Calculated properties

Calculations on crystalline AlAs (F-43m) containing 6.25 Cd_Al impurities per hundred Al sites (1.4×10²¹ cm⁻³) (periodic array of neutral dopants, at the undoped r2SCAN lattice, no spin-orbit coupling) with HSE06 on r²SCAN geometries (remark: not checked against measurements) yield a spectral weight kept by the unfolded band (at the Fermi surface) of 64 %, a share of the band on Cd (at the Fermi surface) of 7.3 % and a share of the band on the replaced atom before doping (at the Fermi surface) of 1.1 %.